First-principles data

We ran r²SCAN+rVV10 on La5AsTe4 (I4/mmm) and found that its incompressibility is 62 GPa.